First-principles data

Calculations on Al6N3PAs2 in P3m1 with DFT (PBEsol) yield a volume of 15.6 Å³ per atom.
Calculations on Ag2BaMgO8V2 in P-3 (-1.6% uniaxial strain along [0001]) with r2SCAN meta-GGA yield a calculated smallest direct gap of 3.215 eV.
Calculations on Ga4SbAs3 in Pm with r2SCAN meta-GGA yield a volume of 24.2 Å³ per atom.
Calculations on SrLaRu2Ge2 (strontium lanthanum ruthenium germanide) in P4mm with r²SCAN+SOC yield a formation energy of -0.63 eV per atom.
Calculations on TaNbWS6 (tantalum niobium tungsten sulfide) in Cm with r²SCAN+D3(BJ) yield a formation energy of -1.08 eV per atom.
Calculations on GeSbSe in C2/m with B3PW91 yield a calculated band gap of 1.00 eV.
With HSE06 hybrid DFT, we obtain for LaCuAl intermetallic in P-6m2 (remark: doubtful: it includes the strain energy of another functional's geometry) a formation energy of -0.35 eV per atom.
With DFT (PBEsol), we obtain for Pb2BiTaO6 in C2/m (-3% biaxial strain in the (100) plane) a hole mass (harmonic mean over directions) of 0.485 m_e, an energy relative to the unstrained cell of 23.39 meV/atom and a mean in-plane stress, positive in tension of -8.381 GPa.
With r2SCAN meta-GGA, we obtain for IrNi3Si2 (iridium nickel silicide) in P-6m2 a density of 10.02 g/cm³, a mean distance to the nearest neighbour of 2.336 Å, a lattice constant a of 3.988 Å, a lattice constant c of 5.108 Å and a mean distance from the Ir site to its 11 nearest neighbours of 2.549 Å.
Calculations on Ba3Al2O6 (barium aluminum oxide) in I4/mmm with r2SCAN meta-GGA yield a hole mass (harmonic mean over directions) of 1.151 m_e.
Calculations on MnFe2Si (manganese iron silicide) in P4/mmm (spins up-up-down) with DFT (PBEsol) yield a mean distance to the nearest neighbour of 2.393 Å.
Calculations on ScRu2 intermetallic in Fd-3m with MACE-MPA-0 (machine-learned potential) yield a bulk modulus of 201 GPa.
With HSE06 hybrid DFT, we obtain for AgCoI4 in C2 (remark: doubtful: the run may have ended in a false, metastable or unconverged electronic or spin state) a calculated band gap of 0.00 eV.
Calculations on ordered GdTa0.5Nb0.5O4 in P2 with DFT (PBEsol) yield a largest spin moment on one atom of 6.784 μB and a median energy of the optical transitions of 7.928 eV.
Calculations on Cu2Cr3TaS8 (copper chromium tantalum sulfide) in R-3m with DFT (PBEsol) (remark: not the ground state) yield a volume of 16.7 Å³ per atom.
With MACE-MPA-0 (machine-learned potential), we obtain for BiNbO4 (bismuth niobium oxide) in Cmc21 a lowest optical phonon at the zone centre (negative if imaginary) of -85.33 cm⁻¹.